Simulation summary

When gaseous OsF6 (name: osmium hexafluoride) is calculated with r2SCAN-D4//ωB97X-D3(BJ) (remark: not checked against measurements), the IP_vert is 11.77 eV, the first adiabatic ionization energy is 11.76 eV, the E(neutral) − E(anion) with both at the neutral equilibrium geometry is 4.52 eV, the AEA is 4.87 eV and the vertical electron detachment energy of the anion is 5.16 eV.
We ran DD-RSH-CAM + a hydrogenic model with r2SCAN's band mass on the Li interstitial (Li_i) in 3C-SiC (remark: a lower state may be missing; this method missed its lab check) and found that its charge-state transition level (+/0) referenced to the VBM is 2.40 eV and its charge-state transition level (+/0) under the CBM is 0.04 eV.
We ran ωB97M-V//r2SCAN+rVV10 on the reaction Ni(CH3CN)* + 2 Cl* → Ni vacancy + NiCl2(CH3CN)(g) at a top Ni atom (originally bonded to 5 Cl) on NiCl2 (10-14) surface (cell area 1.44 nm²) (remark: not checked against measurements) and found that its etch product desorption energy is 3.38 eV.
When gaseous GeH2(NH2)2 (name: diaminogermane) is calculated with ωB97M-V//ωB97X-D3(BJ), the proportion of N 2p character in the vertically ionised molecular orbital is 90 %, the proportion of H 1s character in the vertically ionised molecular orbital is 7 % and the r_rms of the orbital vacated on vertical ionisation is 1.8 Å.
We ran r²SCAN on diffusion of iron atoms along the Σ9 coincidence-site-lattice symmetric tilt boundary (221)[1-10] in fcc copper (remark: this method missed its lab check) and found that its activation energy Q for diffusion parallel to [1-10], incl. any defect formation is 1.06 eV, its activation energy Q for diffusion parallel to [11-4], incl. any defect formation is 1.08 eV, its activation energy in the easiest direction minus the bulk value is -0.88 eV and its lowest grain-boundary diffusion activation energy relative to bulk, including the segregation energy is -0.92 eV.
When the N interstitial (N_i) in ordered Hf0.5Zr0.5O2 [Pc, no. 7] (polar orthorhombic phase, Hf and Zr in alternate (001) planes, charge -2, spin 1/2, about C1 symmetry, nucleus: Hf with 7 O at 2.06 to 2.35 Å and 1 N at 2.46 Å, 2.46 Å from the atom with the most spin) is calculated with HSE (remark: this charge is never the stable one; the isotropic part lacks core polarization), the smallest-magnitude principal value of the ¹⁷⁷Hf hyperfine tensor is 25.0 MHz, the principal component of A(¹⁷⁷Hf) with the second-largest magnitude is 25.9 MHz and the ¹⁷⁷Hf A-tensor eigenvalue of largest magnitude is 40.1 MHz.
We ran B2GP-PLYP-D3(BJ)//ωB97X-D3(BJ) on the gas-phase EI fragmentation CH2=CF + e⁻ → [CH2C]⁺ + F + 2e⁻ (parent molecule: 1-fluorovinyl radical) (remark: not checked against measurements) and found that its thermochemical reaction threshold ΔE(0 K) is 15.15 eV.
When the gas-phase reaction [GaH2(vinyl)]2 → 2 GaH2(vinyl) is calculated with a collision-limit estimate on r2SCAN-D4//PBE0-D3(BJ) (remark: not checked against measurements), the log₁₀ of the upper-bound high-pressure-limit rate coefficient in s⁻¹ at 200 °C is 8.0, the log₁₀ of the upper-bound high-pressure-limit rate coefficient in s⁻¹ at 300 °C is 10.0 and the log₁₀ of the upper-bound high-pressure-limit rate coefficient in s⁻¹ at 400 °C is 11.4.
When the gas-phase reaction AgCl(thf) → AgCl + THF (thf: tetrahydrofuran) is calculated with PBE0-D3(BJ), the Ag-L bond length in the reactant (L = leaving ligand, bound through O) is 2.173 Å, the sum of Wiberg-Mayer bond orders to the leaving ligand is 0.19, the inverse compliance constant of the breaking bond is 93 N/m, the q_Bader(leaving ligand) in the reactant is 0.09 e and the ΔE_elec for dissociation into unrelaxed fragments is 99 kJ mol⁻¹.
When a Ga atom (bonded to 4 O at 1.81 to 1.88 Å) (the lower in coupling of 2 such) in amorphous InGaZnO_x (In/Ga/Zn molar ratio 4/1/1) (quenched, defect-free, sample ID 2) is calculated with HSE06 on r2SCAN geometries (remark: such values missed their lab check; a learned potential made the glass), the ⁷¹Ga quadrupolar coupling constant C_Q is 14.7 MHz.
We ran rev-vdW-DF2 on the reaction Rh(C2H4)2Cp(g) + 49/4 O2(g) → Rh(s) + 9 CO2(g) + 13/2 H2O(g) (remark: this method missed its lab check, putting depositions too far uphill) and found that its ΔEel for the reaction is -51.97 eV, its ΔrG at 200 °C, pi = 1 bar for every gas is -52.80 eV, its ΔrG at 300 °C, pi = 1 bar for every gas is -53.05 eV and its ΔrG at 400 °C, pi = 1 bar for every gas is -53.30 eV.
We ran transition-state theory on r2SCAN+rVV10 on (cyclopentadienyl)tris(dimethylamido)hafnium adsorbed on a full inhibitor layer of pyridine (bound by pyridine → pyridine*; 2.5 per nm²), less one molecule per cell, on bare Ru(0001) (1.57 nm² cell, gas at 10 Pa) (remark: not checked against measurements; with estimated vibrations) and found that its log10 of the fractional coverage of physisorbed or chemisorbed intact molecules in equilibrium with the gas at 250 °C, not counting reactions is -0.2.